First-principles data

- SiIn in Pm-3m: r2SCAN (remark: doubtful: it includes the strain energy of another functional's geometry) formation energy from the elements 0.60 eV atom⁻¹
- FeCoAu in Pmm2: PBEsol formation energy from the elements 0.15 eV atom⁻¹
- CdZn3Se4 in Pm: PBE (remark: doubtful: it includes the strain energy of another functional's geometry) formation energy from the elements -0.67 eV atom⁻¹
- Rb2CaNiF6 in R-3m: PBE+U formation energy from the elements -3.17 eV atom⁻¹
- AlTaSe4 in P-6m2: MACE-MPA-0 (machine-learned potential) (remark: doubtful: it includes the strain energy of another functional's geometry) formation energy from the elements -0.56 eV atom⁻¹
- VPtTe4 in P2/m: LDA (remark: doubtful: it includes the strain energy of another functional's geometry) formation energy from the elements -0.22 eV atom⁻¹
- praseodymium cuprate (Pr2CuO4) in I4/mmm: r2SCAN (remark: doubtful) formation energy from the elements -2.85 eV atom⁻¹
- Li2Cd2NP in R3m: PET-OMat-S (machine-learned potential) formation energy from the elements -0.18 eV atom⁻¹
- RuCoNiGe6 in P3m1: SCAN (remark: doubtful: it includes the strain energy of another functional's geometry) formation energy from the elements -0.17 eV atom⁻¹
- ordered In0.25Ga0.75Sb in P3m1: PBEsol+D3(BJ) formation energy from the elements -0.03 eV atom⁻¹
- CuInBi in I4mm: LDA formation energy from the elements 0.20 eV atom⁻¹
- Li2HgSiTe4 in I-42m: SevenNet-0 (machine-learned potential) formation energy from the elements -0.46 eV atom⁻¹